{"compound": "an O vacancy with added H near the interface of monoclinic HfO2(001) on amorphous SiO2", "system": "0.6 Å into the amorphous SiO2 from interface 1", "method": "TASK", "remark": "one site in one model; a metastable level in HSE06; the passivant doesn't stay bonded at the defect; the same calculation in HSE06 missed its lab check", "transition level above valence band of monoclinic HfO2 (+2/+1) [eV]": 1.20}